DFT results

crystal	symmetry	theory	remark	computed energy gap [eV]
tetragonal Mn-Zn-Ga compound MnZnGa	P4/nmm	HISS	-	0.00
tetragonal copper aluminum fluoride (CuAlF4)	I-4	HSE06	doubtful: it relaxed to a cell whose proportions differ from the given one's by over 8%	3.18